First-principles data

- rhombohedral Sr2Pt3Sn (R-3m, no. 166), substitutional Ba impurity at the Sr site, 1 in 8: OFR2 mean density of states in a window of roughly ±0.4 eV centred on E_F 0.450 states/eV per atom
- cubic Na3GaH6 (Fm-3m, no. 225): PET-OMAD-S (machine-learned potential) second-order elastic constant C11 46.90 GPa, second-order elastic constant C12 16.89 GPa, second-order elastic constant C44 -1.89 GPa, frequency of the highest optical mode at Γ in the computed cell 1553 cm-1
- Li2PtBr6 (P-31m), sheet, 1 layer: HSE06+D3 valence band maximum below the vacuum level 7.94 eV
- tetragonal Nb5In (P4/mmm, no. 123): DFT-LDA mean density of states in a window of roughly ±0.4 eV centred on E_F 0.856 states/eV per atom
- NpPt3 (P63/mmc): PBEsol+D3(BJ)-ATM mean density of states in a window of roughly ±0.4 eV centred on E_F 1.958 states/eV per atom, spin polarization ratio near the Fermi energy 92.39 %, largest on-site spin moment 2.962 μB
- tetragonal BaRh2Zn2 (I4/mmm, no. 139), substitutional La impurity at the Ba site, 1 in 5: optB88-vdW mean density of states in a window of roughly ±0.4 eV centred on E_F 0.437 states/eV per atom
- monoclinic Bi2MnNiO6 (P21/c, no. 14), neutral Mn-on-Ni antisite defect, 40-atom cell: HISS (remark: doubtful) computed largest spacing between adjacent energy levels near the Fermi level 0.855 eV
- tetragonal MgHfZrZn (110) surface (P4mm, no. 99), 10.9 Å film: GGA-PBEsol mean density of states in a window of roughly ±0.2 eV centred on E_F 0.970 states/eV per atom
- hexagonal Mg6CuGa2 (P-62m, no. 189), neutral Ga monovacancy, 27-atom cell: TPSS mean density of states in a window of roughly ±0.4 eV centred on E_F 0.362 states/eV per atom
- trigonal CsMnBiCl6 (11-20) surface (P312, no. 149), 6.8 Å film: HISS net magnetic moment μ 0.56 μB/atom
- hexagonal SrTa4O11 (P6322, no. 182), substitutional Bi impurity at the Ta site (site 1 of 2), 1 in 8: r2SCAN+D3(BJ) energy of substitution 8.12 eV
- orthorhombic In2SnMoO8 (Cmmm, no. 65): PET-MAD-S 1.6 (machine-learned potential) average volume per atom 12.3 A^3/atom